Calculated properties

[r2SCAN] Ca1 O4 Sr1 Zn2 in P21/c, monoclinic: bulk modulus K = 82 GPa